## tetragonal hafnium zirconium cobalt silicide HfZrCoSi2 (100) surface (I-4m2), film thickness 3.8 Å
r²SCAN results
electronic density of states near the Fermi level (within about 0.2 eV): 0.482 states/eV per atom
spin polarization P close to the Fermi level: -13.90 %
largest local magnetic moment (spin contribution): 1.017 μ_B

## orthorhombic intermetallic Sr2Ga3 (001) surface (Cmcm), film thickness 10.8 Å
LDA results
electronic density of states near the Fermi level (within about 0.2 eV): 0.662 states/eV per atom

## monoclinic iron palladium antimonide FePdSb4 (001) surface (P21/c), film thickness 12.8 Å
LDA results
electronic density of states near the Fermi level (within about 0.2 eV): 0.545 states/eV per atom

## tetragonal Ba2TaS2Se2 (001) surface (I4/mmm), film thickness 16.1 Å
r2SCAN+SOC results
electronic density of states near the Fermi level (within about 0.2 eV): 0.462 states/eV per atom

## HfTi2AlN (Cmcm), (110) surface, 6.0 Å film
SG4 results
electronic density of states near the Fermi level (within about 0.2 eV): 1.214 states/eV per atom

## cubic chromium platinum boride Cr2Pt6B (111) surface (Fm-3m), film thickness 4.6 Å
r²SCAN results
remark: doubtful
electronic density of states near the Fermi level (within about 0.2 eV): 0.822 states/eV per atom

## tetragonal Ti2NbCN2 (I4mm)
BLYP results
electronic density of states near the Fermi level (within about 0.2 eV): 0.331 states/eV per atom

## rock salt TmS
PBEsol+SOC results
remark: doubtful: the average over energy may be far from the value at the Fermi level itself, and can even change the other way
electronic density of states near the Fermi level (within about 0.2 eV): 4.460 states/eV per atom

## intermetallic NiAu2Zn2, slab model of the (001) surface, approximately 11 Å thick, indexed in the ordered unit cell, with Cu on the outermost Zn sites
GGA-PBEsol results
electronic density of states near the Fermi level (within about 0.2 eV): 0.409 states/eV per atom

## orthorhombic intermetallic NbW3Mo2 (001) surface (Imma), film thickness 9.0 Å
optB88-vdW results
electronic density of states near the Fermi level (within about 0.2 eV): 0.716 states/eV per atom

## monoclinic intermetallic Mg2IrZn2 (C2/c)
r²SCAN results
electronic density of states near the Fermi level (within about 0.2 eV): 0.356 states/eV per atom

## RhCu (I41/amd), (100) surface, 11.1 Å film
HSE results
electronic density of states near the Fermi level (within about 0.2 eV): 0.628 states/eV per atom

## hexagonal intermetallic Sc3Rh2PdGa3 (10-10) surface (P-62m), film thickness 18.6 Å
vdW-DF2 results
remark: doubtful
electronic density of states near the Fermi level (within about 0.2 eV): 0.702 states/eV per atom

## hexagonal intermetallic CaMgCu (10-10) surface (P-62m), film thickness 6.5 Å
HSE results
electronic density of states near the Fermi level (within about 0.2 eV): 0.482 states/eV per atom

## Y3Pt2Ni, (110) film, about 12 Å thick ({110} on the underlying cubic axes), with Co for the outermost Pt
SG4 results
electronic density of states near the Fermi level (within about 0.2 eV): 0.785 states/eV per atom

## tetragonal intermetallic Ti5Rh4Pt (110) surface (P4/mmm), film thickness 4.1 Å
LDA results
electronic density of states near the Fermi level (within about 0.2 eV): 1.092 states/eV per atom

## tetragonal intermetallic RuCo2CuAl4 (100) surface (I4/mmm), film thickness 7.9 Å
GGA-PBEsol results
electronic density of states near the Fermi level (within about 0.2 eV): 0.560 states/eV per atom
spin polarization P close to the Fermi level: -7.66 %
largest local magnetic moment (spin contribution): 0.688 μ_B

## tetragonal intermetallic Hf5NbFe4 (101) surface (P4/mmm), film thickness 9.2 Å
N12 results
electronic density of states near the Fermi level (within about 0.2 eV): 1.008 states/eV per atom
spin polarization P close to the Fermi level: -2.98 %
largest local magnetic moment (spin contribution): 1.878 μ_B

## tetragonal intermetallic TaPt (P4/mmm)
LDA results
electronic density of states near the Fermi level (within about 0.2 eV): 0.563 states/eV per atom
Fermi-surface average of vF: 6.432 10⁵ m/s

## Heusler ScCu2Al (110) surface, film thickness 4.3 Å
LDA (VWN) results
electronic density of states near the Fermi level (within about 0.2 eV): 0.527 states/eV per atom

## tetragonal intermetallic Ti3In (100) surface (I4/mmm), film thickness 8.0 Å
LDA results
electronic density of states near the Fermi level (within about 0.2 eV): 1.285 states/eV per atom

## Fe4ZnGa (C2/m), (100) surface, 14.0 Å film
HSE results
electronic density of states near the Fermi level (within about 0.2 eV): 0.250 states/eV per atom
spin polarization P close to the Fermi level: -8.83 %
largest local magnetic moment (spin contribution): 3.095 μ_B

## Sc4Pt2CuZn (R-3m), (11-20) surface, 6.9 Å film
HSE results
electronic density of states near the Fermi level (within about 0.2 eV): 0.592 states/eV per atom

## orthorhombic gersdorffite (NiAsS), (010) surface plane, film thickness 5.6 Å
r2SCAN+rVV10 results
electronic density of states near the Fermi level (within about 0.2 eV): 0.837 states/eV per atom